Li₄Be₃(PO₄)₃Br in P4̄3n, No. 218 by r2SCAN -> K_0 73 GPa
Y₄GeSe₂S in P2/m, No. 10 by r2SCAN -> K_0 80 GPa
Sc₆Sn₂C in Fm3̄m, No. 225 by r2SCAN -> K_0 82 GPa
V₂Ga₃ in P4/m, No. 83 by r2SCAN -> K_0 123 GPa